Computed values

## Co2PtCu2(110) surface in No. 71, 4.2-Å-thick slab
DFT (PBEsol) results
net spin moment: 0.76 μB per atom